Simulation summary

We ran optB86b-vdW on a 5-layer stack of WS2 in AbA CaC AbA BaB AbA stacking (sites lettered from the bottom, anions in capitals) (remark: not checked against measurements) and found that its in-plane lattice constant held at the single-layer value is 3.168 Å, its interlayer binding energy per interface is 25.25 meV/Å², its potential step (top vacuum minus bottom vacuum) is -0.2 mV and its 2D polarization P_z (+z upward, normal to the layers) is -0.002 pC/m.